DFT results

Formula, Symmetry, Case, Method, Remark, Result
Bi2MgBa2(100), "Cmc21, orthorhombic", 5.0 Å thick film, MS-PBEl, -, calculated smallest direct gap 1.128 eV
Sc4As3Se, "Cmmm, orthorhombic", "sulfur-on-selenium substitution (SSe), 1 of 4 replaced", r2SCAN+D3(BJ)-ATM, -, density of states within about 0.4 eV of the Fermi level 0.254 states/eV per atom
Sr4Mg3Al, P4/mmm, "(110) surface, 8.6 Å film", r²SCAN, -, surface energy 0.56 J/m²
Y2GeAs, Cmcm, -, PET-MAD-S 1.6 (machine-learned potential), -, volume 24.1 Å³ per atom
alpha-CsReO4, I41/amd, "(001) surface, 7.3 Å film", r²SCAN, -, ionization potential 7.58 eV
Pd3K2Se4, "Fddd, orthorhombic", "neutral palladium-on-selenium antisite (PdSe), supercell of 36 atoms", DD-RSH-CAM, -, calculated widest gap near the Fermi level 1.690 eV; calculated gap between filled and empty levels 1.690 eV
VMoSn3Te10, Cm, -, MACE-MPA-0 (machine-learned potential), -, volume 30.0 Å³ per atom
Cu4AuLa, "F-43m, cubic", "neutral vacancy on the lanthanum sublattice (VLa), supercell of 24 atoms", mBEEF, -, density of states within about 0.4 eV of the Fermi level 0.452 states/eV per atom
Ti8Si(100), "I4/mmm, tetragonal", 8.6 Å thick film, GGA-PBEsol, -, surface energy 2.14 J/m²
Al2MgO4, "Cmcm, orthorhombic", "phosphorus-on-oxygen substitution (PO) (next to 2 Al and 2 Mg), 1 of 40 replaced", vdW-DF-cx, doubtful: it includes the strain energy of another functional's geometry, substitution energy 9.68 eV
InCu3Au4, "C2/m, monoclinic", "neutral vacancy on the copper sublattice (VCu) (next to 8 Au and 4 Cu), supercell of 32 atoms", r²SCAN, -, density of states within about 0.4 eV of the Fermi level 0.306 states/eV per atom
AlGa2N2P(100), "Imm2, orthorhombic", 8.5 Å thick film, GAM, -, ionization potential 5.34 eV
Al3GaN4, "Cc, monoclinic", "neutral vacancy on the aluminum sublattice (VAl) (site 2 of 3), 32-atom cell, chemical potentials of the pure elements", PET-OMat-S (machine-learned potential), -, formation energy 8.78 eV
Hf4InC2Sb, P-6m2, "(11-20) surface, 5.0 Å film", GGA-PBEsol, -, surface energy 2.19 J/m²
ZrHf3S7Te, "P3m1, trigonal", -, HSE06+D3(BJ), doubtful, density of states within about 0.4 eV of the Fermi level 0.127 states/eV per atom
MoTa2(10-10), "P-3m1, trigonal", 11.9 Å thick film, MACE-MPA-0 (machine-learned potential), -, surface energy 2.80 J/m²
rhombohedral perovskite GaLaO3, -, "vanadium-on-lanthanum substitution, 1 of 6 replaced", HSE06, -, calculated gap between filled and empty levels 3.239 eV; net spin moment of the cell 2 μB; largest spin moment on one atom 1.619 μB
InV4C2As, "P-6m2, hexagonal", -, HSE06, -, density of states within about 0.4 eV of the Fermi level 0.437 states/eV per atom
RuTa5, "P4/mmm, tetragonal", -, rVV10, -, density of states within about 0.4 eV of the Fermi level 0.769 states/eV per atom
Ti3V2N4, C2/m, "(110) surface, 11.1 Å film", vdW-DF3-opt1, -, work function 4.06 eV
VSiSb(100), "P4/nmm, tetragonal", 5.3 Å thick film, r2SCAN+rVV10, -, surface energy 1.77 J/m²
Y3NiCu2Al3, P-62m, "(10-10) surface, 12.0 Å film", LDA, -, work function 2.64 eV
InPtV6, "Pm-3, cubic", "neutral platinum-on-indium antisite (Pt_In), supercell of 32 atoms", r²SCAN, -, mean outward shift of the defect site's first shell of neighbours -0.057 Å; largest shift of a host atom 0.061 Å
TiSi3C4, "Amm2, orthorhombic", "hafnium-on-titanium substitution (HfTi), 1 of 6 replaced", HSE06, doubtful: the cell isn't fully relaxed, substitution energy 0.85 eV
AlCu3Ca4, "Pmm2, orthorhombic", "neutral vacancy on the aluminum sublattice (VAl), supercell of 32 atoms", HISS, -, density of states within about 0.4 eV of the Fermi level 0.516 states/eV per atom
NaTlCdTe2, C2/m, -, r²SCAN, -, lattice constant a 18.20 Å; lattice constant b 4.808 Å; lattice constant c 8.878 Å
CdZn4S2Te3, R3m, "(11-20) surface, 6.2 Å film", HSE06, -, electron affinity 3.38 eV
Bi2O2ClBr, P4mm, "Pb substituting for Bi (site 2 of 2), 1 in 8", PBE0, "doubtful: a hybrid seldom loses a moment, so this one has probably kept a false state from its start", calculated widest gap near the Fermi level 2.761 eV; calculated gap between filled and empty levels 0.000 eV; net spin moment of the cell 0.000 μB; largest spin moment on one atom 0.000 μB
TaHfSi, "P4/mbm, tetragonal", -, GGA-PBEsol, -, bulk modulus 183 GPa
CaSrBa2S4, "Cmmm, orthorhombic", -, GGA-PBEsol, -, formation energy -2.10 eV per atom
Ga2InAg3Se6, "C2/m, monoclinic", -, SG4, -, formation energy -0.30 eV per atom
Mn4RhCo3, I4/mmm, "neutral Co vacancy (site 1 of 2), 32-atom cell, from the pure elements", PET-OMat-S (machine-learned potential), -, formation energy 1.60 eV